With M06-SX, we obtain for Pb2IrO4 (space group I4/mmm) a D(E) averaged from about 0.2 eV below to about 0.2 eV above EF of 0.193 states/eV per atom.
With DFT (PBEsol), we obtain for CrP (space group Cmcm) a D(E) averaged from about 0.2 eV below to about 0.2 eV above EF of 0.955 states/eV per atom and an average vF of 2.425 10⁵ m/s.
With optB88-vdW, we obtain for IrRh₄ (space group I4/m) a D(E) averaged from about 0.2 eV below to about 0.2 eV above EF of 1.262 states/eV per atom.
Calculations on GaBiS (space group R3̄m) with r2SCAN+rVV10 yield a D(E) averaged from about 0.2 eV below to about 0.2 eV above EF of 0.262 states/eV per atom.
Calculations on W₅Co (space group Cmmm) (-0.75% uniaxial strain parallel to [100]) with hybrid DFT (HSE06) yield a D(E) averaged from about 0.2 eV below to about 0.2 eV above EF of 0.376 states/eV per atom, a DOS spin polarization near EF of 17.99 % and a max. atomic spin moment ms of 2.072 Bohr magnetons.
With LAK, we obtain for ordered Ti₀.₅Hf₀.₅N (space group R3̄m) a D(E) averaged from about 0.2 eV below to about 0.2 eV above EF of 0.390 states/eV per atom and an average vF of 6.434 10⁵ m/s.
Calculations on MoCr₂Ge (space group Ama2) with mBEEF yield a D(E) averaged from about 0.2 eV below to about 0.2 eV above EF of 0.676 states/eV per atom.
Calculations on Au₃Mg₄ (space group I4/mmm) (ε_biax = +1.2% in the (110) plane) with rMS-RPBEl yield a D(E) averaged from about 0.2 eV below to about 0.2 eV above EF of 0.311 states/eV per atom.